Q: What does DFT-r2SCAN give for monoclinic SrRuF6 [C2]?
A: The mean Bader atomic volume of strontium is 16.9 Å3, the mean Bader atomic volume of ruthenium is 10.5 Å3 and the mean Bader atomic volume of fluorine is 15.5 Å3.